DFT results

Q: What does MACE-MPA-0 (machine-learned potential) give for MgCu (110) (P4mm, no. 99) (slab thickness = 6.6 Å)?
A: The surface energy is 0.88 J/m².

Q: What does DFT-PBEsol give for Pd3Ru2PtSi3 (Amm2, no. 38) (remark: doubtful: the cell and its end members may not have kept one structure)?
A: The energy of mixing from PdRuSi and PdPtSi in the P-62m structure is -12.71 meV/atom.

Q: What does RPBE give for SnSi2C3 (P3m1, no. 156)?
A: The calculated widest gap near the Fermi level is 0.800 eV and the calculated gap between filled and empty levels is 0.800 eV.

Task: estimate the optB88-vdW result for NbWS2Se2 (Cm, no. 8) (remark: doubtful).
Answer: density of states within about 0.4 eV of the Fermi level 0.443 states/eV per atom

Task: estimate the DFT-r2SCAN result for a substitutional Bi impurity at the S site (site 1 of 5) in Cd3Hg3S5Se (P3m1, no. 156) (x_Bi = 20%).
Answer: lattice constant a 4.218 Å, lattice constant c 21.76 Å, mean distance from the doped site to its 4 nearest neighbours 2.914 Å and change in volume per atom 5.864 %

Task: estimate the DFT-HSE06 result for a (111) slab of Si (silicon) (H-terminated 15.8 Å slab).
Answer: calculated smallest direct gap 2.329 eV
In experiments on bulk Si (Fd-3m), the smallest direct gap is 3.4 eV (298 K, at Γ).

Task: estimate the DFT-PBE result for NaCl-type indium monotelluride (001) (slab thickness = 15.7 Å).
Answer: density of states within about 0.2 eV of the Fermi level 0.481 states/eV per atom

Task: estimate the DFT-r2SCAN result for antifluorite lithium sulphide (110) (Fm-3m, no. 225) (slab thickness = 10.1 Å).
Answer: ionization potential 5.65 eV

Q: What does DFT-PBEsol give for a (100) film of InGaAlAs3 (about 8 Å thick ({100} on the underlying tetragonal axes), with Sb for the outermost As)?
A: The electron affinity is 4.05 eV.

Task: estimate the DFT-PBEsol result for GaAlS3 (C2/m, no. 12).
Answer: volume 19.0 Å³ per atom

Task: estimate the PBE+D3 result for an ultrathin sheet of CdBiO2Cl (P21/m, no. 11) (2L).
Answer: calculated smallest direct gap 3.030 eV

Task: estimate the DFT-PBEsol result for SrCaSbI (P4/mmm, no. 123).
Answer: bulk modulus 32 GPa

Task: estimate the DFT-HSE06 result for ordered AlP0.2As0.8 (11-20) (R3m, no. 160) (slab thickness = 4.0 Å).
Answer: ionization potential 6.19 eV

Task: estimate the HSE06@PBE result for ordered Na0.75Li0.25F (Pm-3m, no. 221).
Answer: calculated band gap 8.89 eV

Task: estimate the DFT-r2SCAN result for AlIn2GaN4 (Pm, no. 6) (remark: doubtful: it includes the strain energy of another functional's geometry).
Answer: energy of mixing from In3GaN4 and Al3GaN4 in the Pm structure 78.62 meV/atom

Task: estimate the DFT (LDA) result for Mg6S4SeTe (P3m1, no. 156).
Answer: calculated widest gap near the Fermi level 0.872 eV and calculated gap between filled and empty levels 0.872 eV